{"formula": "Bi2MgSe4", "sg": "R-3m", "case": "F on Se's site, site 6c at 0 0 0.3, in the growth that favours it most", "xc": "r2SCAN+rVV10 with HSE06 band edges", "remark": "further charges may be stable", "formation energy with Fermi level at valence band top (charge +1) [eV]": 0.97, "formation energy with Fermi level at valence band top (charge -1) [eV]": 2.73, "formation energy with Fermi level at valence band top (charge -2) [eV]": 4.38, "formation energy with Fermi level at valence band top (charge -3) [eV]": 5.28}
{"formula": "4H-SiC", "case": "substitutional magnesium on the silicon site (Mg_{Si}), 2a (0, 0, 0), allowed μi giving the lowest defect ΔHf", "xc": "r2SCAN with HSE06 band edges", "remark": "further charges may be stable", "formation energy with Fermi level at valence band top (charge -1) [eV]": 4.92, "formation energy with Fermi level at valence band top (charge -2) [eV]": 6.21}
{"formula": "Be4Te3Se", "sg": "P-4m2", "case": "N on Se's site, in the growth that favours it most", "xc": "r2SCAN with HSE06 band edges", "formation energy with Fermi level at valence band top (charge 0) [eV]": 2.71, "formation energy with Fermi level at valence band top (charge -1) [eV]": 2.81}
{"formula": "ordered Ga0.5Al1.5O3", "sg": "R-3", "case": "vacancy on the oxygen sublattice (V_{O}), 18f site at (0.0, 0.31, 0.13), most favorable growth conditions for the defect", "xc": "r2SCAN with HSE06 band edges", "remark": "further charges may be stable", "formation energy with Fermi level at valence band top (charge +2) [eV]": -3.90, "formation energy with Fermi level at valence band top (charge +1) [eV]": -0.30, "formation energy with Fermi level at valence band top (charge 0) [eV]": 3.75}